We ran G0W0 with the Bethe-Salpeter equation (from r2SCAN) on monoclinic InAlCl4 (space group #14) and found that its calculated E_g^opt (G0W0+BSE) is 5.69 eV, its lowest G₀W₀-BSE excitation energy at Q = 0 is 5.73 eV and its calculated exciton binding energy E_b accounted for in the optical band gap is 0.79 eV.
We ran G0W0 with the Bethe-Salpeter equation (from r2SCAN) on rhombohedral YAl(BO3)2 (space group #148) (remark: estimated for the indirect exciton, with the direct one at 7.52 eV) and found that its calculated E_g^opt (G0W0+BSE) is 7.40 eV.
When tetragonal barium diamide (space group #107) is calculated with G0W0 with the Bethe-Salpeter equation (from r2SCAN) (remark: estimated for the indirect exciton, with the direct one at 4.50 eV), the calculated E_g^opt (G0W0+BSE) is 3.80 eV.
We ran G0W0 with the Bethe-Salpeter equation (from r2SCAN) on TlCaZrF7 (space group Cmcm) and found that its calculated E_g^opt (G0W0+BSE) is 7.38 eV, its lowest G₀W₀-BSE excitation energy at Q = 0 is 7.46 eV and its calculated exciton binding energy E_b accounted for in the optical band gap is 1.47 eV.
When rhombohedral LaY4N5 (space group #166) is calculated with G0W0 with the Wannier-Mott model (from r2SCAN) (remark: estimated for the indirect exciton, with the direct one at 1.14 eV, and with the binding by the Wannier-Mott model), the calculated E_g^opt (G0W0+BSE) is 0.80 eV.
We ran G0W0 with the Bethe-Salpeter equation (from r2SCAN) on tetragonal Ba2HfSnO6 (space group #139) and found that its calculated E_g^opt (G0W0+BSE) is 5.55 eV, its lowest G₀W₀-BSE excitation energy at Q = 0 is 5.62 eV and its calculated exciton binding energy E_b accounted for in the optical band gap is 0.39 eV.
We ran G0W0 with the Bethe-Salpeter equation (from r2SCAN) on rock-salt barium monoselenide (remark: estimated for the indirect exciton, with the direct one at 3.56 eV) and found that its calculated E_g^opt (G0W0+BSE) is 3.35 eV. Experiment gives it a band gap of 3.42 eV (NaCl structure, 2 K, indirect, X-Gamma).
When Ca2(AsO4)Cl (space group Pbcm) is calculated with G0W0 with the Bethe-Salpeter equation (from r2SCAN), the calculated E_g^opt (G0W0+BSE) is 6.84 eV, the lowest G₀W₀-BSE excitation energy at Q = 0 is 6.86 eV and the calculated exciton binding energy E_b accounted for in the optical band gap is 0.62 eV.